Computed values

DFT-r2SCAN gives a Si dangling bond (backed by two Si and one O) with Sb in place of the Si near the interface of HfO2 on Si(001) (0.5 Å into the Si from interface 1, the upper (001) face of Si against HfO2) (remark: one site in one model; not checked against measurements) a passivation reaction energy (negative if exothermic) exchanging atoms with rhombohedral Sb and Si (Fermi level at mid-gap of Si) of -0.20 eV.